DFT results

With WC, we obtain for Y3Pt2Ni in P4/mmm, no. 123 an electronic density of states near the Fermi level (within about 0.4 eV) of 0.591 states/eV per atom.
With rMS-RPBEl, we obtain for rock-salt gallium(II) telluride an electronic density of states near the Fermi level (within about 0.4 eV) of 0.365 states/eV per atom.
Calculations on rock-salt cadmium(II) oxide with OFR2 yield an electronic density of states near the Fermi level (within about 0.4 eV) of 0.312 states/eV per atom.
Calculations on a Si_{Au}^{0} center in YAuSi in P-6m2, no. 187 (periodic cell with 36 atoms) with HSE12s yield an electronic density of states near the Fermi level (within about 0.4 eV) of 0.407 states/eV per atom.